Calculated properties

## Sc₂IBr₂ (C2/m)
r2SCAN+rVV10 results
average volume per atom: 30.0 Å3/atom

## Zr₂Ti₃Bi₂ (C2/m)
r2SCAN meta-GGA results
zirconium 4d occupation number per atom: 3.2
normalized first moment of the occupied Zr 4d projected density of states about EF: -1.59 eV
titanium 3d occupation number per atom: 2.9
normalized first moment of the occupied Ti 3d projected density of states about EF: -1.29 eV
bismuth 6s occupation number per atom: 1.6
normalized first moment of the occupied Bi 6s projected density of states about EF: -11.80 eV

## FrKNaSb (P3̄m1)
r2SCAN+rVV10 shifted to the HSE06 gap results
theoretical onset energy in excess of the band gap Eg: 0.19 eV
direct absorption edge (α = 10 μm⁻¹): 1.85 eV
α_direct at λ = 589 nm: 32 per μm
ideal solar conversion efficiency of a 0.5 micron thick PV cell without phonon-assisted absorption: 23.1 %

## BaZn₂Ga (R3̄m)
r2SCAN meta-GGA results
formation energy: -0.28 eV atom⁻¹